Compound  Space group  System  Method  Result
ordered Mg₀.₅Cd₀.₅Te₀.₂₅Se₀.₇₅  C2  P_Se  r2SCAN+rVV10, against HSE06's band edges  defect's acceptor level, above the valence-band top 0.99 eV; defect's deepest level, from the nearer band edge 0.99 eV; peak of the defect's emission 1.01 eV; defect's classical barrier to capture 0.65 eV
Er₄OsBr₄  C2/c  -  DFT-r2SCAN  density 7.79 g/cm³; energy above competing phases -68 meV/atom
Hf₄C₃  C2/c  (001) face  RPBE  adsorption energy of O by RPBE -2.82 eV
Pd₅TlAs  P4/mmm  (112) face  DFT-r2SCAN  work function 4.67 eV